- atomic F adsorbed on Si(100)-(2×1), with one F on each dimer atom, coverage 0.85 per nm²: r²SCAN+rVV10 (remark: a bond of the surface opens) d_min(F_ads-Si_surf) 1.59 Å
- ClF3 adsorbed on bare CoSi2(111), ending in a Si-Co-Si trilayer, coverage 0.91 per nm², reacted: split into Cl (on Si) and 3 × F (on Si), 3 Cl-F bonds opened: vdW-DF2 (remark: the slab relaxes otherwise than in r2SCAN+rVV10; distant slab atoms move, so it may depend on the cell's size) d_min(F_ads-Si_surf) 1.64 Å